DFT results

DFT-r2SCAN run on B19 RhMo (remark: not checked against measurements; the lattice has imaginary phonons at 295 K in one or more functionals) finished: ballistic conductance per unit area across the (001) plane = 0.963 ×10¹⁵ S/m², ballistic conductance per unit area across the (100) plane = 1.08 ×10¹⁵ S/m², ballistic conductance per unit area across the (010) plane = 1.28 ×10¹⁵ S/m², ballistic conductance per unit area across the (110) plane = 1.30 ×10¹⁵ S/m², ballistic conductance per unit area across the (101) plane = 1.10 ×10¹⁵ S/m², ballistic conductance per unit area across the (011) plane = 1.24 ×10¹⁵ S/m²
rev-vdW-DF2//r²SCAN+rVV10 run on Mo(110) (clean surface), reaction Ru(EtCp)2 → Ru(EtCp)* + EtCp* (Ru(EtCp)2 = bis(ethylcyclopentadienyl)ruthenium) at a full inhibitor layer of bis(dimethylamino)dimethylsilane (bound by SiMe2(NMe2)2 → SiC6H17N2* + ½ H2; 2.0 per nm²), supercell area of 1.54 nm² (remark: not checked against measurements; the inhibitors move aside, over an unknown barrier) finished: ΔEr for forming the adsorbed products from the non-interacting reactants = -0.12 eV
PBEsol ΔSCF on r²SCAN+rVV10 geometries run on amorphous Al2O3 with 7.2 OH per nm², N atom (bonded to 2 C and Si, and to Al of the surface) of intact adsorbed SiMe2(NMe2)2, coverage 0.90 per nm² (remark: not checked against measurements; one small patch, and a learned potential made the glass; the surface is metastable, as it has a lower form) finished: N 1s core-electron binding energy shift (ΔCEBE) from N with 2 C and one Si as bonded neighbors in an isolated Me2Si(NMe2)2 molecule = 1.31 eV
ωB97M-V//ωB97X-D3(BJ) run on gas-phase fragmentation of the POF⁻ anion to PO⁻ and atomic fluorine (remark: not checked against measurements) finished: energy change on dissociation at 0 K = 5.31 eV
transition-state theory on optB88-vdW//r²SCAN+rVV10 run on β-Si3N4(0001) with 6.0 × 10¹⁴ cm⁻² OH and 6.0 × 10¹⁴ cm⁻² NH, bis(ethylcyclopentadienyl)ruthenium adsorbed on a full inhibitor layer of bis(dimethylamino)dimethylsilane (bound by SiMe2(NMe2)2 + H* → SiC4H12N* + C2H7N; 2.0 per nm²), supercell area of 1.50 nm² (remark: not checked against measurements; the slab has a lower form; with estimated vibrations) finished: log10 of the rate coefficient for molecular desorption in s⁻¹ at 150 °C = 10.0, log10 of the rate coefficient for molecular desorption in s⁻¹ at 250 °C = 11.6, log10 of the rate coefficient for molecular desorption in s⁻¹ at 350 °C = 12.7
scalar-relativistic Hartree-Fock run on isolated neutral Sb–Os atom pair, most stable electronic state found within the spin-unrestricted approach (remark: unlike r2SCAN's) finished: twice the total spin projection (2S_z) at 1 Å = 3, twice the total spin projection (2S_z) at 1.1 Å = 3, twice the total spin projection (2S_z) at 1.2 Å = 3, twice the total spin projection (2S_z) at 2 Å = 5, twice the total spin projection (2S_z) at 2.2 Å = 5
r²SCAN ΔSCF on HSE06 geometries run on bilayer of a-HfO2 on top of a-In2O3, Hf atom (bonded to 6 O at 2.00 to 2.24 Å; 5.7 Å into the amorphous HfO2 from the interface) in a stack (remark: atoms' shifts narrowly missed their lab check; one small model of the interface; the frozen core made Hf's shifts 21% too large in test molecules) finished: Hf 4f CLS vs. mean BE inside a-HfO2 = 0.13 eV
DFT-HSE06 run on Si vacancy near the interface of HfO2/SiO2 on Si0.75Ge0.25(001) strained to Si, 1.7 Å into the Si0.75Ge0.25 from interface 1, the upper (001) face of Si0.75Ge0.25 against SiO2, at a site bonded to 1 Ge + 3 Si (remark: one site in one model; one charge is only metastable; a nearby site is lower; a lower state of another sort isn't counted; includes a wider rearrangement of the stack; this method missed its lab check; includes rebonding) finished: vertical charge transition level above the Si0.75Ge0.25 VBM (charge +1 → 0) = 0.41 eV, Franck-Condon shift in the final state of the +1 → 0 charge transition = 0.71 eV, 1D configuration coordinate offset ΔQ, charge states +1/0 = 16.4 amu^½ Å
LAK on r²SCAN geometries run on amorphous 1:1:2 indium-gallium-zinc oxide, Ga atom (bonded to 4 O; 3.59 Å from the defect) at an O vacancy holding one H (charge -1; as H on metal; the missing O was bonded to 3 In and 1 Zn; nearest metals Zn at 1.9 Å, In at 2.2 Å, In at 2.6 Å, In at 3.1 Å and Zn at 3.7 Å) (remark: such values missed their lab check; a learned potential made the glass; metals trap two of the electrons, and in HSE06 such forms are almost never as stable as charge +1; includes a lasting rearrangement of the glass) finished: ⁷¹Ga C_Q = -13.1 MHz
ωB97M-V without VV10//ωB97X-D3(BJ) run on gaseous Ag(allyl), name: (allyl)silver (remark: not checked against measurements) finished: mean static electronic polarizability volume α′ = 12.3 Å³
HSE06 ΔSCF on r²SCAN+rVV10 geometries run on clean (100) surface of MgO, surface Mg atom (bonded to 3 O, and to F of the adsorbate; 0.6 Å above the adsorbate-free surface's top heavy atom) beside reacted F2 (split into 2 × F (on Mg)), surface coverage 0.71 nm⁻² (remark: its lab check passed, but had no case like this; its calibration, in a metal, may not carry over; other products may be lower) finished: Mg 2p3/2 BE (vs. E_vac of the adsorbate-free surface, one-point calibration to experiment) = 54.47 eV
DD-RSH-CAM run on rhombohedral GaInZnO4 in R3m, B(In) defect (remark: this charge state isn't settled) finished: shortest B–O bond length, q = +4 = 1.44 angstrom, Δr(B) from the lattice site, q = +4 = 0.86 angstrom, shortest B–O bond length, q = +3 = 1.49 angstrom, Δr(B) from the lattice site, q = +3 = 0.74 angstrom